DFT results

1. spinel MnSc₂Se₄, neutral manganese vacancy, Mn-rich limit: r²SCAN unrelaxed formation energy 3.61 eV
2. FeSi-type PtAl, neutral aluminum vacancy, Al-rich limit: r²SCAN unrelaxed formation energy 3.42 eV, change of net moment 0.0 μB